BaCaO6Se2 [R-3] by r2SCANh+SOC => theoretical band gap 5.58 eV
La3ScSe4O4 [C2] by HSE06 hybrid DFT => theoretical band gap 1.24 eV
PdPtTi6 [Pm-3], under biaxial strain of +2.25% in the (110) plane by r2SCAN+D3(BJ)-ATM => theoretical band gap 0.00 eV
HfMgRhRu [F-43m] by HSE06 hybrid DFT => theoretical band gap 0.00 eV